Calculated properties

Formula, Space group, Functional, Magnetization M [Bohr magnetons per atom]
Ti2V4C3S3, #15, r2SCAN, 0.00
MnCuSb2, Amm2, r2SCAN, 0.93